Computed values

We ran PBEsol+D3(BJ) on an atomically thin sheet of Bi2S3 (bilayer, 0° twist, S atop S) and found that its valence band maximum below the vacuum level is 5.97 eV.